Calculated properties

We ran PBEsol on the (110) YScCu surface (No. 107) (slab thickness = 11.7 Å) and found that its surface energy is 1.15 J/m2. When P replacing O (site 6 of 6) in Sr₄Hf₃ZrO₁₂ (No. 2) (substituted fraction x = 1/24) is calculated with HSE06 (remark: doubtful: two programs disagree under PBEsol), the substitution energy is 7.75 eV.